{"formula": "intermetallic Zr8Co2NiPt", "sg": "No. 89", "xc": "EAM (force field)", "remark": "without LO-TO splitting", "maximum zone-center phonon frequency (no LO-TO splitting) [cm^-1]": 253}
{"formula": "Na3TeF", "sg": "Pm-3m", "case": "+1.2% uniaxial strain along [111]", "xc": "DFT-PBEsol", "remark": "without LO-TO splitting", "maximum zone-center phonon frequency (no LO-TO splitting) [cm^-1]": 234}
{"formula": "In2Al2AsSb3", "sg": "Pmm2", "case": "on the lattice of In2Ga2AsSb3", "xc": "DFT (r2SCAN)", "remark": "without LO-TO splitting", "maximum zone-center phonon frequency (no LO-TO splitting) [cm^-1]": 330}
{"formula": "Zr3C2N", "sg": "No. 164", "xc": "MACE-MPA-0 (machine-learned potential)", "remark": "without LO-TO splitting", "maximum zone-center phonon frequency (no LO-TO splitting) [cm^-1]": 591}